When a vacant O site near the boundary between HfO2/SiO2 and a Si0.75Ge0.25(001) layer constrained to the in-plane Si lattice constant (0.3 Å into the Si0.75Ge0.25 from interface 1, the upper (001) face of Si0.75Ge0.25 against SiO2, total charge 0, reaction: Si-Si + H2S → Si-SH + H-Si) is calculated with r²SCAN + harmonic transition-state theory (remark: one path at one site in one model; an end point may not be fully relaxed; more than one step, with one saddle converged; only H's modes are counted; no tunnelling; not checked against measurements), the forward H/D kinetic isotope effect at 125 °C is 3.5 and the forward H/D kinetic isotope effect at 400 °C is 2.2.

We ran r²SCAN + harmonic transition-state theory on V_O near the SiO2/Si(001) interface, model 3 (0.9 Å into the Si from interface 1, total charge 0, reaction: Si-Si + H2 → Si-H + H-Si) (remark: one path at one site in one model; only H's modes are counted; no tunnelling; not checked against measurements) and found that its forward H/D kinetic isotope effect at 125 °C is 2.2, its forward H/D kinetic isotope effect at 400 °C is 2.0, its reverse H/D kinetic isotope effect at 125 °C is 2.1 and its reverse H/D kinetic isotope effect at 400 °C is 1.7.

We ran r²SCAN + harmonic transition-state theory on an N dangling bond (backed by two Al and one Ga) near the interface of Si3N4 on the polar faces of Al0.25Ga0.75N (0.8 Å into the Al0.25Ga0.75N from interface 2, the N face, (000-1), of Al0.25Ga0.75N against Si3N4, total charge 0, reaction: N-H → bare N + H on a nearby anion) (remark: one path at one site in one model; only H's modes are counted; no tunnelling; not checked against measurements) and found that its forward H/D kinetic isotope effect at 125 °C is 3.8, its forward H/D kinetic isotope effect at 400 °C is 2.4, its reverse H/D kinetic isotope effect at 125 °C is 3.8 and its reverse H/D kinetic isotope effect at 400 °C is 2.3.